Computed values

With r²SCAN+rVV10, we obtain for a TlVCl6(111) slab [C2/c, No. 15] a surface energy of 0.2 J/m².
Calculations on B6O7N5H11 [P21, No. 4] with HSE06+D3 yield a theoretical least direct gap of 6.39 eV, a density of 1.75 g/cm³ and an energy above competing phases of 71 meV/atom.
Calculations on AgZnGeTe3 [P21/c, No. 14] with DFT-r2SCAN yield a bulk modulus of 26 GPa.
With DFT-HSE06, we obtain for Zn2WMo2O8 [Cmc21, No. 36] a formation energy of -1.8 eV per atom.
Calculations on ZnBeSe2 [I-42d, No. 122] (temperature: 300, grain: 20) with r²SCAN+rVV10 yield a lattice thermal conductivity along c at 300 K by the Boltzmann equation in r2SCAN of 18.18 W/(m K).
Calculations on La2SnTe [P4/mmm, No. 123] with DFT-r2SCAN yield a density of 6.20 g/cm³, an energy above competing phases of 7 meV/atom, a cohesive energy of 4.77 eV/atom and a states at Fermi level of 0.25 per eV per atom.
With DFT-r2SCAN, we obtain for PdGe4 [Ccce] (no spin) a density of 7.38 g/cm³, a cohesive energy of 3.85 eV/atom and a states at Fermi level of 0.282 per eV per atom.
With DFT-r2SCAN, we obtain for a NbMoSi4(103) slab [P4/mmm, No. 123] a work function of 4.4 eV.
With DFT-r2SCAN, we obtain for Co17Al15 [P4/mmm, No. 123] a formation energy of -0.5 eV per atom.
With rev-vdW-DF2, we obtain for Sn(NH3)Br2 [Cm, No. 8] a net magnetic moment of 0.0 μB per atom.
With DFT-r2SCAN, we obtain for LiPd2Be15 [P3m1, No. 156] a shear modulus of 141 GPa and a Young's modulus of 310 GPa.
With r²SCAN with independent particles and HSE06's gap, where absorption reaches 1 per μm, we obtain for Zn3Ge2Te5 [R3m, No. 160] (remark: by direct transitions alone, 0.03 eV above the indirect gap) a photon energy at which absorption reaches 1 per μm of 1.61 eV.
With phonons alone in PBEsol, with the spins held in order, at 300 K, we obtain for Mn2Fe3Al3 [C2/m, No. 12] a phonon-limited resistivity at 300 K of 35.11 μΩ cm and a phonon-limited mean free path of electrons at 300 K of 5.4 nm.
With DFT-r2SCAN, we obtain for LiScPt [F-43m] a net magnetic moment of 0.0 μB per atom.
With DFT-r2SCAN, we obtain for CrTiN2 [R-3m] a mean linear thermal expansion at 300 K in the full quasi-harmonic approximation by r2SCAN of 6.6 10⁻⁶/K and a share of the positive part of the expansion at 300 K that modes with a negative Grüneisen parameter cancel, by r2SCAN of 0.00 %.
With DFT-r2SCAN, we obtain for Pm2Si2O7 [P21/c] a density of 5.07 g/cm³ and an energy above competing phases of -26 meV/atom.
With r²SCAN+U, we obtain for GdTiTaO6 [Pna21] (remark: the magnetic order is undecided) a largest atomic moment of 6.88 μB, a magnetisation of 0.00 T and a lead of parallel spins over the best other order of -1 meV per magnetic atom.
With DFT-PBEsol, we obtain for PaSi3 [Pm-3m, No. 221] a theoretical band gap of 0.0 eV.
With Boltzmann equation in PET-MAD, on a structure that the potential relaxed and DFT didn't, we obtain for VPO5 [P4/nmm, No. 129] (temperature: 300) a mean lattice thermal conductivity at 300 K by the Boltzmann equation in a learned potential of 6.93 W/(m K), a lattice thermal conductivity in its best direction at 300 K by the Boltzmann equation in a learned potential of 9.92 W/(m K), a lattice thermal conductivity in its worst direction at 300 K by the Boltzmann equation in a learned potential of 0.96 W/(m K), a ratio of the best direction's lattice thermal conductivity to the worst's at 300 K by the Boltzmann equation in a learned potential of 10.34, a mean lattice thermal conductivity with one isotope of each element at 300 K by the Boltzmann equation in a learned potential of 6.94 W/(m K) and a mean width of the phonons, as a share of their frequency, at 300 K by the Boltzmann equation in a learned potential of 2.36 %.
Calculations on Cs3KHf2O6 [Pmc21] with DFT-r2SCAN yield a formation energy of -2.7 eV per atom.
Calculations on KNaNi2O4 [P1] (temperature: 300) with r²SCAN+U (remark: without scattering by spins) yield a lattice thermal conductivity in its best direction at 300 K by the Boltzmann equation in r2SCAN+U of 4.89 W/(m K), a mean lattice thermal conductivity with one isotope of each element at 300 K by the Boltzmann equation in r2SCAN+U of 2.48 W/(m K), a lattice thermal conductivity along a at 300 K by the Boltzmann equation in r2SCAN+U of 1.32 W/(m K), a lattice thermal conductivity along b at 300 K by the Boltzmann equation in r2SCAN+U of 1.36 W/(m K) and a lattice thermal conductivity along c at 300 K by the Boltzmann equation in r2SCAN+U of 4.89 W/(m K).
Calculations on YInS2 [R-3m, No. 166] with r²SCAN+rVV10 yield a net magnetic moment of 0.0 μB per atom.
Calculations on Co3SnGe2 [Pnma] with DFT-r2SCAN yield a formation energy of 0.0 eV per atom.
With harmonic phonons in HSE06 (as a correction to r²SCAN's), we obtain for PaNbO5 [Pnma] (element: O) a root-mean-square displacement of O along one axis at 0 K by HSE06 of 0.0616 Å and a root-mean-square displacement of O along one axis at 298 K by HSE06 of 0.094 Å.